DFT results

[r2SCAN+rVV10 on rescaled r2SCAN geometries] orthorhombic TiSi [Pnma, no. 62], point defect I_i, a further low-energy defect structure, host Si dislodged to an off-lattice position by I taking its site, 7 Ti and 4 Si around the I atom, which lies 0.10 Å from the closest ideal Si site (remark: not checked against measurements; the lowest interstitial has a host atom off its site, which may take a high barrier to reach; the small cell strains the interstitial, raising its energy): energy above the r2SCAN ground-state configuration (I coordinated by 7 Ti and 4 Si, host Si displaced from its lattice position, ZPE not included) = 0.14 eV
[PBEsol on rescaled r2SCAN geometries] trigonal Ni2Al3 [P-3m1, no. 164], point defect N_i, other low-lying N configuration, 4 Al nearest neighbours, Ni atoms displaced from ideal positions, 1.32 Å to nearest ideal Ni site (remark: not checked against measurements; the lowest interstitial has a host atom off its site, which may take a high barrier to reach): E − E_min, E_min being r2SCAN's most stable N site (4 Al neighbours, host Ni off its ideal sites), without zero-point correction = 0.01 eV